Simulation summary

Crystal & Space group & System & Theory & Remark & Result \\
\hline
MoO$_2$Cl$_2$ + AlH$_3$ → MoH(O)$_2$Cl + AlH$_2$Cl (gas-phase ligand exchange) & - & - & PBE0-D3(BJ)//ωB97X-D3(BJ) & not checked against measurements & ΔH$_{rxn}$ at 298 K -32.1 kJ/mol \\
reaction Al(N(CH3)2)(acac)* → Al(acac)* + N(CH3)2* on Al-terminated θ-CuAl2(001) & - & acac: acetylacetonate & optB88-vdW//rev-vdW-DF2 & this method puts whole depositions too far uphill; the surface itself rearranges & surface reaction energy ΔE, each adsorbate in its own cell 0.67 eV \\
a-Al$_2$O$_3$ slab with 7.2 surface OH per nm² & - & reaction [C5H7O2]* + Mo(CO)6 → [C5H7O2]Mo(CO)5* + CO at a full inhibitor layer of acetylacetone (enol) (bound by Hacac + OH* → C5H7O2* + H2O; 3.6 per nm²), less one molecule per cell,, 1.11 nm² cell & rev-vdW-DF2//r2SCAN+rVV10 & not checked against measurements; one patch of a glass that a learned potential made; the slab has a lower form & E$_{TS}$ − E(separated reactants) 0.87 eV; activation energy E$_a$ referenced to the adsorbed state 1.25 eV; reaction energy with the products still adsorbed, referenced to the separated reactants 0.40 eV; ΔE, separated reactants → separated products 0.48 eV \\
methyl-terminated OSG (SiCOH) with Me/Si ≈ 0.67 (Si$_{27}$C$_{18}$O$_{45}$H$_{54}$ cell) & - & one CO molecule & r2SCAN+rVV10 & not checked against measurements; the glass is a bond-switching model & median lowest-site insertion energy E$_{ins}$ (5 cells, free-gas reference, negative = bound) -0.27 eV; E$_{sol}$ + ΔZPE (lowest-energy site, free-gas reference, negative if bound, median of 5 cells) -0.24 eV \\
amorphous InGaZnO_x (In/Ga/Zn molar ratio 3/1/2) & - & O atom (bonded to 1 In and 3 Zn; 3.04 Å from the defect) at an O vacancy holding one H (charge +1; as H on metal; the missing O was bonded to 1 In, 1 Ga and 2 Zn; nearest metals Ga at 1.7 Å, In at 2.2 Å, Zn at 2.9 Å, Zn at 3.0 Å and Zn at 3.0 Å) & HSE06 on r2SCAN geometries & such values missed their lab check; a learned potential made the glass; includes a lasting rearrangement of the glass & oxygen-17 quadrupolar coupling C_Q 4.55 MHz \\
Ta & Im-3m & free-standing 1.17 nm thick (110) film, 5 atomic layers, with 6.5 N atoms/nm² adsorbed in an ordered layer on the top face & r2SCAN & - & density of states at the Fermi energy per conductor atom 1.14 states/(eV atom) \\
the reaction SiF3I* → SiF2I* + F* on Si-terminated Mo3Si(110) & - & - & harmonic transition-state theory on RPBE//rev-vdW-DF2 & DFT didn't follow the whole path & log10 of the site-normalized backward rate constant in s⁻¹ at unit coverages, 300 °C -3.4; log10 γ at 300 °C, γ = reaction probability per gas-surface collision -14.4 \\
bare Si(100) in the p(2×2) buckled-dimer reconstruction & - & O atom (in C4H10AlO; bonded to C and Al, and to Si of the surface) of reacted AlMe2(OiPr) (split into C4H10AlO (on Si) and CH3 (on Si)), coverage 0.85 per nm² & HSE06 ΔSCF on r2SCAN+rVV10 geometries & its lab check passed, but had no case like this; other products may be lower & O 1s XPS peak position on a binding-energy scale zeroed at the adsorbate-free surface's vacuum level and calibrated with one measured line 538.14 eV \\
wurtzite AlN doped with 16.7% Sc on the cation sites & - & (0001) film at +3% biaxial strain, one quasi-random Al40Sc8N48 cell & PBEsol & the same calculation in r2SCAN+rVV10 missed its lab check & squared thickness-mode coupling factor k_t² 30.8 % \\
InCl$_3$ + Al(C$_2$H$_5$)$_3$ → In(C$_2$H$_5$)Cl$_2$ + Al(C$_2$H$_5$)$_2$Cl (gas-phase ligand exchange) & - & - & transition-state theory with Eckart tunneling on r2SCAN-D4//ωB97X-D3(BJ) & not checked against measurements; in ωB97M-V at 300 °C it's limited by collisions, so only an upper bound; part of the path wasn't followed, so the barrier may be higher; overstated, as the saddle lies below the reactants & log10 of the bimolecular rate constant in cm³/(molecule·s) at 100 °C (high-pressure limit) -9.6; log10 of the bimolecular rate constant in cm³/(molecule·s) at 200 °C (high-pressure limit) -9.5; log10 of the bimolecular rate constant in cm³/(molecule·s) at 300 °C (high-pressure limit) -9.5; log10 of the bimolecular rate constant in cm³/(molecule·s) at 400 °C (high-pressure limit) -9.5 \\
an O vacancy near the interface of SiO2 on Si0.5Ge0.5(001) strained to Si & - & 5.6 Å into the amorphous SiO2 from interface 2, at a site bonded to 2 Si, Fermi level at the VBM of Si0.5Ge0.5, against O2 molecules & HSE06 & one site in one model; not checked against measurements & formation energy (q = 0) 5.69 eV \\
(111)-oriented CoSi$_2$ with a bare surface ending in the atomic planes Si, Co, Si & - & surface Si atom (bonded to 3 Co and 3 Si, and to C of the adsorbate; level with the adsorbate-free surface's top heavy atom) beside intact adsorbed CH3, coverage 0.91 per nm² & r2SCAN on r2SCAN+rVV10 geometries & - & Bader charge on Si in the ground state 1.08 e; Bader atomic charge q(Si) in the core-hole final state, hole charge counted 0.02 e \\